Calculated properties

AsGa2InSb2 (space group Imm2, #44); PBEsol; volume: 28 A^3/atom
ordered Mg0.5Cd0.5Y (space group P4mm, #99); PBEsol; bulk modulus K: 46 GPa
ordered MoGe0.4Si0.6 (space group P4/mmm, #123); rev-vdW-DF2; volume: 15 A^3/atom
InRhRuSn (space group F-43m, #216); SOGGA11; bulk modulus K: 152 GPa
Mg2Sc2S2Se3 (space group P-3m1); MGGAC; hole effective mass (harmonic mean over directions): 0.807 m0
Ag3AlGaSr (space group P6_3/mmc, #194); HSE06; bulk modulus K: 62 GPa
CdLi2Se3SiTe (space group Cm, #8); PBEsol; lowest optical-branch frequency at the BZ center (negative for an imaginary mode): 44.97 cm^-1; average ε_∞: 6.365; long-wavelength refractive index n_∞ averaged over polarisation directions: 2.523
HfMgZn (space group I4mm, #107); PET-OMat-S (machine-learned potential); G_Hill: 38.10 GPa; Young's modulus E in the Hill approximation: 97.13 GPa; C11: 106.9 GPa; C12: 62.81 GPa; C13: 54.51 GPa; C33: 92.99 GPa
Ba2Ag2S2Se (space group C2/m); SevenNet-l3i5 (machine-learned potential); volume: 29 A^3/atom
AgAlO4Zn2 (space group I-42m, #121); SevenNet-0 (machine-learned potential); formation energy: -1.6 eV per atom
HfInRu2 (space group Fm-3m, #225); PET-OMat-S (machine-learned potential); volume: 17 A^3/atom
B19 IrW (space group Pmma, #51), biaxially strained by -0.8% in the (001) plane; HSE06; lowest optical-branch frequency at the BZ center (negative for an imaginary mode): 86.73 cm^-1
Cd2ClI2MgP (space group Pm, #6); HSE06 (remark: doubtful); hole effective mass (harmonic mean over directions): 0.469 m0
ordered Ba0.5Sr0.5PtGe3 (space group Amm2, #38), uniaxial strain ∥ [001]: -1%; r²SCAN; lowest optical-branch frequency at the BZ center (negative for an imaginary mode): 82.25 cm^-1
AlInN3Sc (space group P3m1, #156), biaxially strained by +1% in the (0001) plane; HSE06; volume: 11 A^3/atom
Cu3NbS3Se (space group R3m, #160); r²SCAN; computed VBM–CBM gap: 1.7 eV